Computed values

Q: What does ωB97M-V//ωB97X-D3(BJ) give for gaseous CF3CHFCHF2 (name: 1,1,1,2,3,3-hexafluoropropane) (remark: unsure, as CCSD(T) disagrees)?
A: The vertical IE is 12.91 eV.

Q: What does PBE0-D3(BJ)//ωB97X-D3(BJ) give for gaseous TaO(OMe)2 (name: dimethoxooxotantalum) (remark: not checked against measurements)?
A: The vertical IE is 7.76 eV, the ionization energy (adiabatic) is 7.22 eV, the vertical electron affinity EA_v is 0.80 eV, the adiabatic EA is 0.90 eV and the negative-ion vertical detachment energy is 1.03 eV.